First-principles data

When the reaction Ga-O + H2 → Ga-H + H-O of one molecule with one Ga-O bond in amorphous-phase Ga2O3 (at one 1.78 Å bond picked for a low transition state and for a low product, with the attacked Ga bonded to 4 O, and the leaving O to 2 Ga at an angle of 140° to the bond, before the molecule comes) is calculated with r²SCAN+rVV10 (remark: a learned potential made the glass), the Bader charge on Ga at the site of attack is 1.94 e and the net atomic charge of the leaving O from Bader analysis is -1.29 e.